Calculated properties

We ran PBEsol on a sheet of ordered SnS₀.₅Se₀.₂₅Te₀.₂₅ (at the lattice parameters of Ge₄S₂SeTe) (remark: doubtful) and found that its electron affinity (EA) is 3.36 eV.

We ran PET-OMat-S (machine-learned potential) on monoclinic GeSi₂N₄ (space group No. 11) and found that its volume per atom is 11.3 Å3/atom.

We ran PBE on tetragonal YMo₄N₅ (space group No. 123) (uniaxial strain ε = +1.5% along [001]) and found that its theoretical band gap is 0.00 eV.

We ran PBE on rhombohedral InBNP (space group No. 160) (remark: without LO-TO splitting) and found that its ω_max(Γ) is 933 cm^-1.